* CoSi₂-on-CoSi₂(110) thermal ALD (Co/Si-terminated starting surface, Co(CO)₃(NO) pulse, then SiHCl₃ pulse, then H₂ pulse), doses: 10 Pa for 2 s then 100 Pa for 10 s then 100 Pa for 10 s, with 5 s purges: a mean-field microkinetic model on r²SCAN+rVV10//rev-vdW-DF2 (worse than guessing on published processes) (remark: this model missed its lab check; the model has no sink for the precursor's carbon, so any that stays limits growth; some by-products' volatility is assumed; saturation is unsure, as dense layers rebuild the surface; etching, with solid SiO2 favoured; that may be false, as this functional puts deposition too far uphill; etching may be this functional's error) net Co growth per cycle at 400 °C -0.93 atoms/nm², net Si growth per cycle at 400 °C -1.9 atoms/nm²
* Co(iPr-amd)2/O₃ thermal ALD of Co on Co(0001), doses: 10 Pa for 2 s then 100 Pa for 10 s, with 5 s purges, iPr-amd: N,N'-diisopropylacetamidinate: a mean-field microkinetic model on optB88-vdW//rev-vdW-DF2 (worse than guessing on published processes) (remark: this model missed its lab check; the growth of metal is probably false, as such processes give oxides; the precursor already loosens a ligand as it lands; the model has no sink for the precursor's carbon, so any that stays limits growth; saturation is unsure, as dense layers rebuild the surface; no growth of Co, with solid Co3O4 favoured; that may be false, as this functional puts deposition too far uphill) net Co growth per cycle at 100 °C 0.00 atoms/nm², net Co growth per cycle at 200 °C 0.00 atoms/nm², net Co growth per cycle at 300 °C 0.00 atoms/nm²